First-principles data

At the HSE06 level, Y₆NiI₁₀ (P1̄, No. 2) shows a computed band-gap energy of 0.87 eV.

According to r2SCAN+rVV10 shifted to the HSE06 gap, ZnIn₂F₄ (P2₁/m, No. 11) has a n_∞ of 2.36, an electronic dielectric constant of 5.57, a refractive index n (λ = 589 nm) of 2.75, a birefringence in the long-wavelength limit of 0.572, a birefringence at a wavelength of 589 nm of 0.929 and an E_onset (direct absorption, α = 1/μm) of 1.50 eV.

At the r2SCAN+rVV10 level, C₂₃H₃₀O₉ (P1, No. 1) shows a mean Bader charge on carbon atoms of 0.38 e, a mean Bader charge on hydrogen atoms of 0.06 e and a mean Bader charge on oxygen atoms of -1.16 e.

At the r2SCAN level, Ti4Fe2Si5 (Ibam) shows a Ti 3d electron count per atom (filled states) of 3.1, a barycentre of the filled part of the Ti 3d band referenced to the Fermi energy of -1.97 eV, a Fe 3d electron count per atom (filled states) of 6.8, a barycentre of the filled part of the Fe 3d band referenced to the Fermi energy of -2.94 eV, a Si 3p electron count per atom (filled states) of 3.0 and a barycentre of the filled part of the Si 3p band referenced to the Fermi energy of -3.86 eV.

According to r2SCAN+rVV10 shifted to the HSE06 gap, Cs₄US₅ (I4, No. 79) has a RI at 589 nm (polarization ⊥ c) of 2.31 and a c-axis refractive index at 589 nm of 2.13.

According to r2SCAN, Ba₂Cu₂In (Cmmm, No. 65) has an orbital-resolved DOS at E_F for Ba 5d (eV⁻¹ per Ba atom) of 0.62, an orbital-resolved DOS at E_F for Cu 3d (eV⁻¹ per Cu atom) of 0.058, an orbital-resolved DOS at E_F for In 5s (eV⁻¹ per In atom) of 0.039 and an orbital-resolved DOS at E_F for In 5p (eV⁻¹ per In atom) of 1.00.

At the r2SCAN+rVV10 level, CaIn₂Sb (I4̄m2, No. 119) shows a DOS at E_F of 0.37 per eV per atom.

At the r2SCAN level, LaCoN (P4₂/mmc, No. 131) shows a real part of the dielectric function at 633 nm of 0.50 and a dielectric loss factor ε″ at 633 nm wavelength of 12.

According to r2SCAN, Hf₅O₂ (C2/c, No. 15) has a shortest Hf–O distance of 2.23 angstrom.

At the r2SCAN level, Sc₄Pd₅Zn (P4/mmm, No. 123) shows a main component V_zz of the EFG tensor at Zn of 0.41 ×10²¹ V/m², an EFG asymmetry parameter η at the Zn site of 0.00, a magnitude of C_Q(Zn) of 1.20 MHz and a highest NQR transition frequency for Zn of 0.360 MHz.

According to r2SCAN, Cu₂RuGa (P4/mmm, No. 123) has a reflectivity at 450 nm of 46 %, a reflectivity at 550 nm of 53 %, a reflectivity at 633 nm of 57 % and a reflectivity at 650 nm of 57 %.

At the r2SCAN level, TiRh3Ga2 (P4/mmm) shows an interband ε_2 at 3 eV of 17 and an interband ε_2 at 5 eV of 8.2.

At the r2SCAN level, Co₂Pd₆Cu (P6̄m2, No. 187) shows a ratio of absorption cross-section to particle volume for a small sphere suspended in water at wavelengths of 400 to 700 nm of 15 μm²/μm³ and a ratio of absorption cross-section to particle volume for a small sphere suspended in water at wavelengths of 700 to 1350 nm of 3.6 μm²/μm³.

According to r2SCAN, Hf4NiCuP2 (Pm) has a magnitude of C_Q(Cu) of 17.4 MHz and a highest NQR transition frequency for Cu of 9.80 MHz.

At the r2SCAN level, Sr₂Ga₃Al₄Ge (P4̄m2, No. 115) shows a shortest Ga–Al distance of 2.55 angstrom, a shortest Al–Ge distance of 2.62 angstrom and a shortest Sr–Al distance of 3.41 angstrom.

At the r2SCAN level, alpha-KNO₃ shows a shortest N–O distance of 1.25 angstrom and a shortest K–O distance of 2.81 angstrom.